Computed values

crystal	space group	case	functional	remark	result
(101) face of alpha-cristobalite SiO<sub>2</sub> carrying 4.9 hydroxyls per square nanometre as single silanols	-	O atom (in Cl2HHfO2; bonded to O and Hf; accepting an H bond from O) of the adsorbed product of the step O-HfCl3* + H2O2 → O-HfCl2(OOH)* + HCl (earlier: HfCl4 binds at O-H and loses Cl as HCl), 0.61 nm⁻² coverage	r²SCAN on r²SCAN+rVV10 geometries	the product may have lower forms	ground-state q<sub>Bader</sub>(O) -0.57 e
monoclinic HfO2	P21/c	interstitial Li, charge +1	r2SCAN	-	O Bader charge (one atom, 4.4 Å from the defect center) -1.34 e
InGaZnO<sub>4</sub>	P2/m, no. 10	Hf–Zn defect pair (Hf<sub>In</sub>–Zn<sub>Ga</sub>), Ga and Zn ordered in rows, charge 0, on the In site with 6 O at 2.17 to 2.23 Å, atom: O with 3 Zn at 1.96 to 2.00 Å and 1 Hf at 2.22 Å, 2.0 Å from the defect	r2SCAN	-	O Bader charge q (ground state) -1.31 e; change in O Bader charge relative to the perfect crystal -0.01 e
monoclinic ZrO<sub>2</sub>	P2<sub>1</sub>/c, no. 14	Ge–vacancy defect pair (Ge<sub>Zr</sub>–V<sub>O</sub>), defect charge -2, O site with CN = 3, host d(O–Zr) = 2.05–2.16 Å	r2SCAN	the vacancy's electrons may be shared out unevenly	average partial charge from Bader analysis of 2 oxygen atoms 3.1 Å away from the defect center -1.35 e; O Bader charge (one atom, 3.2 Å from the defect center) -1.39 e; average partial charge from Bader analysis of 2 oxygen atoms 3.6 Å away from the defect center -1.31 e; O Bader charge (one atom, 3.8 Å from the defect center) -1.37 e; Zr Bader charge (one atom, 4.0 Å from the defect center) 2.66 e; Zr Bader charge (one atom, 4.3 Å from the defect center) 2.67 e
sapphire (Al<sub>2</sub>O<sub>3</sub>)	-	Au substituting for Al (Au<sub>Al</sub>), charge state +2	r2SCAN	-	average partial charge from Bader analysis of 6 oxygen atoms 2.0 Å away from the defect center -1.29 e; Al Bader charge (one atom, 2.8 Å from the defect center) 2.50 e; average partial charge from Bader analysis of 3 aluminum atoms 2.9 Å away from the defect center 2.51 e; average partial charge from Bader analysis of 3 oxygen atoms 3.2 Å away from the defect center -1.67 e; average partial charge from Bader analysis of 2 aluminum atoms 3.3 Å away from the defect center 2.51 e